Computed values

r2SCAN+rVV10 predicts that GaGeAsSe (P3m1, trigonal) has a splitting of the top two valence bands of 0.89 eV.
r2SCAN+rVV10 predicts that HfGa2Br4Cl2 (C2/m, monoclinic) has a splitting of the top two valence bands of 0.33 eV.
r2SCAN+rVV10 predicts that strontium trisulfide (SrS3) (Aea2, orthorhombic) has a splitting of the top two valence bands of 0.97 eV.
r2SCAN+rVV10 gives Na(NH3)2NH2 (C2221) a splitting of the top two valence bands of 0.00 eV.
r2SCAN+rVV10 gives FrNaCdSe2 (I-4m2) a splitting of the top two valence bands of 0.06 eV.
DFT (r2SCAN) predicts that Cu4Dy4K2Se9 (C2/m, monoclinic) has a splitting of the top two valence bands of 0.04 eV.
DFT (r2SCAN) gives Sm(CN2)Cl (P21/m) a splitting of the top two valence bands of 0.02 eV.
r2SCAN+rVV10 predicts that C4H6N7NaO2 (P2_1/c, monoclinic) has a splitting of the top two valence bands of 0.00 eV.